Computed values

formula, space group, case, functional, remark, formation energy [eV per atom]
CuSnO2, P4mm, "2D sheet, 1 layer", DFT (LDA), -, -0.93
ZrMoTe8, P422, -, DFT-PBE, doubtful: it includes the strain energy of another functional's geometry, -0.32
MgZnGeO4, Imma, -, DFT-PBEsol, -, -2.09
TlInHf2O6, Amm2, -, MACE-MPA-0 (machine-learned potential), -, -2.50